DFT results

| crystal | system | method | remark | infrared band strength per cell for out-of-plane polarisation [km/mol] |
|---|---|---|---|---|
| amorphous SiO2 with 4.1 OH per nm² | band of the bend of CH bonded to two C and Ru (the 3rd highest in wavenumber of 3 such; 5 modes per cell) at the reacting site before the step O-H* + O-Ru(EtCp)* → (O)2Ru* + EtCpH (earlier: Ru(EtCp)(dmpd) binds at O-H and loses dmpd as Hdmpd; dmpd = 2,4-dimethylpentadienyl), 1.5 nm² cell | PBEsol | not checked against measurements; one small patch, and a learned potential made the glass | 7.4 |